Calculated properties

formula  symmetry  method  energy relative to the composition-weighted average of Ni$_6$InSn and Pd$_6$InSn in their P$\bar{6}$m2 forms [meV/atom]
Ni$_4$Pd$_2$InSn  Amm2  RPA@r2SCAN  18.51